## ordered PbZr0.5Ti0.5O3 in Amm2, no. 38
DFT (PBEsol) results
longest distance from Pb to its first shell of neighbours: 2.652 Å